Computed values

- tetragonal Ag1 Pt3 in I4/mmm, #139, cadmium-for-silver substitution, 1 out of 8: DFT (r2SCAN) unit-cell parameter a 3.966 Å, cell parameter along the c axis 7.983 Å, average bond length at the dopant site (12 nearest neighbors) 2.815 Å, lattice volume change on a per-atom basis 0.335 %
- monoclinic Cr1 I1 Se1 in P2<sub>1</sub>/m, #11, two-dimensional crystal, 1 monolayer: DFT-LDA magnetization M 1.00 μB per atom
- tetragonal Au1 Ba2 Ge1 Ir1 in P4/nmm, #129: DFT (PBEsol) K<sub>0</sub> 39 GPa
- tetragonal Ba2 Ir1 O4 in I4/mmm, #139, carbon-for-oxygen substitution (next to 1 Ir), 1 out of 20: HISS density of electronic states g(E) within roughly 0.4 eV on either side of the Fermi level 0.149 states/eV per atom